DFT results

* CuTiGe (space group I4/mmm): DFT-r2SCAN density of states within about 0.4 eV of the Fermi energy 0.398 states/eV per atom
* titanium disulphide (TiS2) (space group P63mc), 2D sheet, 3 ML: DFT-r2SCAN (remark: doubtful: the smearing may have much effect on the result) computed minimum direct band gap 0.563 eV
* CaFe2Al3 (space group Cmcm), point defect V_Al (q = 0) (8-fold site), 24-atom cell, chemical potentials of the pure elements: DFT-r2SCAN (remark: doubtful: it includes the strain energy of another functional's geometry) defect formation energy 2.3 eV
* La3Pt9ZnB2 (space group P-3m1), point defect C_B, site fraction 1/4: OFR2 (remark: doubtful: it includes the strain energy of another functional's geometry) substitution energy E_sub 2.0 eV
* cubic Laves phase NbCr2, point defect Cu_Cr, site fraction 1/16: DFT-PBEsol (remark: doubtful: the average over energy may be far from the value at the Fermi level itself, and can even change the other way) density of states within about 0.4 eV of the Fermi energy 1.055 states/eV per atom
* Zr3Mn3Ir3Si2Ge (space group Imm2): DFT-HSE06 computed energy band gap 1.7 eV
* molybdenum mononitride (MoN) (space group P63/mmc): BEEF-vdW density of states within about 0.4 eV of the Fermi energy 0.451 states/eV per atom
* Co2Cu2Al (space group R-3m), Ga substituting for Al, 1 in 7: DFT-r2SCAN (remark: doubtful: the cells may be in different spin or electronic states, so their differences needn't come from the stated change) density of states within about 0.4 eV of the Fermi energy 0.586 states/eV per atom, total magnetic moment per cell 21.73 Bohr magnetons
* Mn3Fe6SiGe2 (space group Immm): PET-OMat-S (machine-learned potential) shear sound speed (polycrystalline) 3.624 km/s, Debye characteristic temperature from elastic data 538.4 K
* Zr2Ni2Sb (space group P4/mbm), (100) surface, 10.2 Å film: PBEsol+DMFT computed energy band gap 0.0 eV
* Sr2Ir3CuGa4 (space group P-4m2): DFT-HSE06 density of states within about 0.4 eV of the Fermi energy 0.368 states/eV per atom
* Li2AgTlCl6 (space group R3), point defect In_Tl, site fraction 1/4: DFT-HSE06 (remark: doubtful) computed largest spacing between adjacent energy levels near the Fermi level 2.680 eV